Sc2PdAu (Fm-3m)
functional: WC
volume: 18.3 Å³ per atom

MgGe3S2Se2 (R-3m, no. 166)
functional: r²SCAN
remark: doubtful: two programs disagree under PBEsol
lattice constant c: 37.98 Å

Mg3ZnO4 (Pm)
functional: DD-r2SCANH
calculated band gap: 5.86 eV

Ba2LaTaS6 (R-3, no. 148)
functional: MACE-MPA-0+D3(BJ) (machine-learned potential)
remark: without LO-TO splitting
top optical phonon: 412 cm⁻¹